DFT results

amorphous InGaZnO4 of low density (5.53 g/cm³), O atom (neighbours Ga at 1.82 Å (which has 4 O), In at 2.14 Å (4 O), In at 2.19 Å (6 O); 2.94 Å from the defect) at an O vacancy holding two H (charge 0; as two H on metals; the missing O was bonded to 2 In and 2 Zn; nearest metals In at 2.0 Å, Zn at 2.2 Å, In at 2.3 Å, Zn at 2.5 Å and Zn at 3.5 Å) by HSE06 on r2SCAN geometries (remark: such values missed their lab check; a learned potential made the glass) -> ¹⁷O quadrupolar coupling constant C_Q 5.96 MHz, asymmetry parameter η of the electric field gradient tensor 0.41
amorphous In-Ga-Zn-O (In:Ga:Zn = 4:2:3), O atom (bonded to 3 In and 1 Zn; 3.93 Å from the defect) at interstitial H (charge -1; as a hydroxyl; nearest metals In at 2.6 Å, In at 2.7 Å, In at 3.0 Å, Zn at 3.0 Å and In at 3.2 Å) by LAK on r2SCAN geometries (remark: such values missed their lab check; a learned potential made the glass; metals trap two of the electrons, and in HSE06 such forms are almost never as stable as charge +1; the sign means little, as η is near 1) -> ¹⁷O quadrupolar coupling constant C_Q -1.90 MHz
amorphous In-Zn oxide (In:Zn = 1:3), O atom (bonded to 4 Zn; 3.26 Å from the defect) (the lower in coupling of 2 such) at an O vacancy holding one H (charge -1; as H on metal; the missing O was bonded to 1 In and 3 Zn; nearest metals Zn at 1.5 Å, Zn at 2.0 Å, Zn at 2.1 Å, In at 2.1 Å and In at 3.5 Å) by HSE06 on r2SCAN geometries (remark: such values missed their lab check; a learned potential made the glass; it may ionize in a larger cell; metals trap two of the electrons, and in HSE06 such forms are almost never as stable as charge +1) -> ¹⁷O quadrupolar coupling constant C_Q -1.83 MHz
amorphous In-Ga-Zn-O (In:Ga:Zn = 2:1:1), O atom (bonded to 2 In and 2 Zn; 3.28 Å from the defect) at an O vacancy (charge +2; the missing O was bonded to 4 In; nearest metals In at 2.1 Å, In at 2.5 Å, In at 2.6 Å, In at 2.7 Å and Zn at 3.6 Å) by HSE06 on r2SCAN geometries (remark: such values missed their lab check; a learned potential made the glass) -> ¹⁷O quadrupolar coupling constant C_Q 2.56 MHz
amorphous In-Ga-Zn-O (In:Ga:Zn = 2:1:2), O atom (bonded to 3 In and 1 Zn at 1.96 to 2.19 Å), quenched structure 2, no defects by r2SCAN with semicore states (remark: such values missed their lab check; a learned potential made the glass) -> ¹⁷O quadrupolar coupling constant C_Q 2.57 MHz
amorphous In-Ga-Zn oxide (In:Ga:Zn = 1:4:1), O atom (bonded to 3 Ga at 1.82 to 1.99 Å), defect-free, quenched sample 1 by r2SCAN with semicore states (remark: such values missed their lab check; a learned potential made the glass) -> ¹⁷O quadrupolar coupling constant C_Q 4.17 MHz
amorphous In-Ga-Zn-O (In:Ga:Zn = 3:1:2), O atom (bonded to 3 In; 3.59 Å from the defect) at interstitial H (charge -1; as a hydroxyl; nearest metals In at 2.3 Å, In at 2.4 Å, In at 2.4 Å, In at 2.8 Å and In at 2.9 Å) by LAK on r2SCAN geometries (remark: such values missed their lab check; a learned potential made the glass; it may ionize in a larger cell; metals trap two of the electrons, and in HSE06 such forms are almost never as stable as charge +1) -> ¹⁷O quadrupolar coupling constant C_Q 4.86 MHz
amorphous In-Ga-Zn-O (In:Ga:Zn = 1:1:4), O atom (bonded to 1 In, 1 Ga and 2 Zn; 3.61 Å from the defect) at interstitial H (charge -1; as H on metal; nearest metals Zn at 1.6 Å, Zn at 1.7 Å, Zn at 2.9 Å, Ga at 3.2 Å and In at 3.5 Å) by HSE06 on r2SCAN geometries (remark: such values missed their lab check; a learned potential made the glass; usually not the lowest form at this charge; includes a lasting rearrangement of the glass) -> ¹⁷O quadrupolar coupling constant C_Q 2.34 MHz
amorphous In-Ga-Zn-O (In:Ga:Zn = 1:3:2), O atom (bonded to 1 In, 1 Ga and 1 Zn at 1.85 to 2.08 Å) (the higher in coupling of 2 such), quenched structure 4, no defects by HSE06 on r2SCAN geometries (remark: such values missed their lab check; a learned potential made the glass) -> ¹⁷O quadrupolar coupling constant C_Q 5.37 MHz
amorphous In-Ga-Zn-O (In:Ga:Zn = 1:2:1), O atom (bonded to 2 Ga and 1 Zn; 2.96 Å from the defect) at an O vacancy holding two H (charge 0; as two H on metals; the missing O was bonded to 1 Ga and 3 Zn; nearest metals Zn at 1.7 Å, Zn at 1.9 Å, Zn at 1.9 Å, Ga at 2.4 Å and In at 3.5 Å) by HSE06 on r2SCAN geometries (remark: such values missed their lab check; a learned potential made the glass; includes a lasting rearrangement of the glass) -> ¹⁷O quadrupolar coupling constant C_Q 5.58 MHz
amorphous In-Ga-Zn-O (In:Ga:Zn = 3:2:1), O atom (bonded to 2 In and 1 Ga; to 3 In and 1 Ga without the defect; 2.65 Å from the defect) at an O vacancy (charge +2; the missing O was bonded to 3 In and 1 Ga; nearest metals Ga at 2.1 Å, In at 2.3 Å, In at 2.4 Å, In at 2.8 Å and Zn at 2.9 Å) by HSE06 on r2SCAN geometries (remark: such values missed their lab check; a learned potential made the glass; includes a lasting rearrangement of the glass) -> ¹⁷O quadrupolar coupling constant C_Q 5.19 MHz